Simulation summary

Pt on Zr's site in monoclinic ZrO2 [P21/c] (net spin 1 μB at charge -3 and 0 μB at charge -4, in a metastable form at charge -4) was studied in DD-r2SCAN (remark: one charge is never the lowest (negative U); it has rearranged away from the named sites; a lower electronic state was found; the host also self-traps holes; such values missed their lab check), where its 0 K emission peak width (FWHM) for capture of a VBM hole by the -4 charge state equals 0.48 eV.
The complex formed by selenium at a substitutional site and interstitial chlorine (Se_{Si}–Cl_{i}) in diamond cubic Si [Fd-3m] (N↑ − N↓ equivalent to 0 μB at q = +1 and 1 μB at q = 0) was studied in HSE06 (remark: it has rearranged away from the named sites; depends on the cell's size; such values missed their lab check), where its 0 K emission peak width (FWHM) for capture of a VBM hole by the 0 charge state equals 0.05 eV.